{"compound": "InGaZnO4 in the amorphous state", "system": "O atom (neighbours Ga at 1.88 Å (which has 3 O), Zn at 2.00 Å (4 O), Zn at 2.07 Å (4 O), In at 2.29 Å (6 O); 2.72 Å from the defect) at an O vacancy (charge +1; the missing O was bonded to 1 In, 1 Ga and 2 Zn; nearest metals Ga at 1.9 Å, Zn at 2.3 Å, In at 2.4 Å, Zn at 2.4 Å and In at 3.6 Å)", "method": "r2SCAN", "remark": "not checked against measurements; a learned potential made the glass; it may ionize in a larger cell; this form is never the stable one in HSE06", "¹⁷O isotropic hyperfine coupling constant [MHz]": -95.0, "smallest-magnitude principal value of the ¹⁷O hyperfine tensor [MHz]": -83.0, "principal value of A(¹⁷O) with the second-largest magnitude [MHz]": -84.0, "largest-magnitude principal value of the ¹⁷O hyperfine tensor [MHz]": -118}